DFT results

Task: estimate the DFT (PBEsol) result for ordered In0.5Al0.375Ga0.125P0.5As0.5 [P1, no. 1].
Answer: electron effective mass 0.08 m_0

Q: What does PBE+D3(BJ) give for La2OS2 [P21/c]?
A: The electron effective mass is 1.23 m_0.

Q: What does DFT (PBEsol) give for In5AlP3As3 [Cm, no. 8] (remark: doubtful: the gap is so narrow that the bands may be inverted)?
A: The electron effective mass is 0.03 m_0.

Q: What does DFT (PBEsol) give for ordered Sc0.5In0.25Al0.25N [C2/m, no. 12] (remark: doubtful)?
A: The electron effective mass is 0.59 m_0.

Q: What does DFT-LDA give for an ultrathin sheet of BiSbTe3 [R3m, no. 160] (1 monolayer)?
A: The electron effective mass is 0.09 m_0.

Q: What does PBE+D3(BJ) give for an ultrathin sheet of AuI [P4_2/ncm, no. 138] (1 monolayer) (remark: doubtful)?
A: The electron effective mass is 1.31 m_0.

Task: estimate the DFT (PBE) result for TeSeO6 [P2_1/c, no. 14].
Answer: electron effective mass 0.67 m_0

Task: estimate the PBE+D3(BJ) result for LaY3O4I4 [I4mm].
Answer: electron effective mass 1.53 m_0

Q: What does MS2 give for BiSbSTe2 [R3m, no. 160]?
A: The electron effective mass is 0.21 m_0.

Task: estimate the DFT (PBE) result for HfGeSi4N8 [Pm, no. 6].
Answer: electron effective mass 0.71 m_0

Task: estimate the DFT (PBEsol) result for CuNa4KSb2 [R-3m, no. 166] (remark: doubtful).
Answer: electron effective mass 0.15 m_0

Q: What does TPSS give for ordered InGa0.5Al0.5O3 [R3, no. 146]?
A: The electron effective mass is 0.24 m_0.

Task: estimate the GLLB-SC result for a sheet of Hf3ZrS8 [P-3m1] (2 layers).
Answer: electron effective mass 0.48 m_0

Q: What does PBE+D3 give for an ultrathin sheet of HgSnSe2 [Cm, no. 8] (4L)?
A: The electron effective mass is 0.22 m_0.

Q: What does DFT-LDA give for an ultrathin sheet of ordered GaTe0.5Se0.5 [P6_3mc, no. 186] (2L)?
A: The electron effective mass is 0.13 m_0.

Q: What does DFT (PBE) give for ordered LiGa0.5Al0.25In0.25O2 [C2, no. 5]?
A: The electron effective mass is 0.43 m_0.

Task: estimate the WC result for SnTlCsCl6 [F-43m, no. 216].
Answer: electron effective mass 0.49 m_0

Task: estimate the rev-vdW-DF2 result for Mg3ICl5 [P31m, no. 157].
Answer: electron effective mass 0.35 m_0

Q: What does r2SCAN meta-GGA give for an ultrathin sheet of rhombohedral CrCl3 (2L) (remark: doubtful)?
A: The electron effective mass is 5.17 m_0.

Q: What does DFT (PBEsol) give for InAl2Sc3N6 [Cm, no. 8]?
A: The electron effective mass is 0.44 m_0.

Q: What does DFT (PBEsol) give for ordered In0.5Ga0.5AlO3 [R3, no. 146]?
A: The electron effective mass is 0.29 m_0.

Task: estimate the r2SCAN meta-GGA result for ordered InP0.6Sb0.4 [Cm, no. 8] (remark: doubtful: the gap is so narrow that the bands may be inverted).
Answer: electron effective mass 0.03 m_0

Q: What does SCAN give for ordered NaTa0.5Nb0.5O3 [R3, no. 146]?
A: The electron effective mass is 0.75 m_0.

Q: What does r2SCAN meta-GGA give for HfGe2SiO8 [Pm]?
A: The electron effective mass is 0.46 m_0.

Q: What does rev-vdW-DF2 give for an ultrathin sheet of Hf3SSe5 [R3, no. 146] (2L)?
A: The electron effective mass is 0.35 m_0.

Q: What does r2SCAN meta-GGA give for WTeMo2O12 [Imm2, no. 44] (remark: doubtful)?
A: The electron effective mass is 0.56 m_0.

Q: What does DFT-LDA give for an ultrathin sheet of 2H-MoTe2 (1 monolayer)?
A: The electron effective mass is 0.57 m_0.

Task: estimate the DFT (PBE) result for SnRbCsBrCl5 [Imm2, no. 44].
Answer: electron effective mass 0.58 m_0

Task: estimate the DFT (PBEsol) result for an ultrathin sheet of B2CSe.
Answer: electron effective mass 0.42 m_0

Q: What does DFT (PBE) give for ordered Sc0.125In0.375Ga0.5N [P1, no. 1]?
A: The electron effective mass is 0.14 m_0.

Task: estimate the DFT (PBEsol) result for Sc2AlGaO6 [R3].
Answer: electron effective mass 0.70 m_0

Q: What does r2SCAN+D3(BJ) give for AlCl3 [C2/m, no. 12]?
A: The electron effective mass is 0.99 m_0.